Computed values

[transition-state theory on r2SCAN+rVV10 (no better than guessing on published processes)] bare W(110) vs. a-SiO2 (4.1 OH/nm²), initial uptake of MoCl5 after the inhibitor pentanenitrile (100 Pa; a full layer wherever it stays), under 10 Pa of precursor (remark: this method missed its lab check on sticking probabilities; first steps on ideal surfaces, not a film's selectivity; one patch of a glass that a learned potential made; the limits are for a further step that takes 1 s or no time; the slab has a lower form; this approach missed its lab check on selectivity; uptake on SiO2 may be too low; uptake on W(110) is rough): lower bound on the orders of magnitude by which uptake is faster on W(110) than on SiO2 at 400 °C = 0.2, lower bound on the orders of magnitude by which uptake is faster on W(110) than on SiO2 at 550 °C = -2.3, upper limit of the common logarithm of the uptake rate on W(110) divided by that on SiO2, 400 °C = 1.8, upper limit of the common logarithm of the uptake rate on W(110) divided by that on SiO2, 550 °C = 2.2